formula, case, method, remark, "impurity segregation energy at its preferred segregation site, relative to its preferred site in bulk copper (negative if bound) [eV]"
Mg at the Σ11 (332)[1-10] symmetric tilt grain boundary in fcc Cu, 0.83 solute atoms per nm², RPBE, the same calculation in r2SCAN missed its lab check, -0.41